Computed values

We ran GGA-PBEsol on TiPdZnIn in #216 (remark: without LO-TO splitting) and found that its maximum zone-center phonon frequency (no LO-TO splitting) is 197 cm⁻¹. We ran rVV10 on VHfS4 in #187 (using the WHfS4 cell parameters) (remark: without LO-TO splitting) and found that its maximum zone-center phonon frequency (no LO-TO splitting) is 373 cm⁻¹.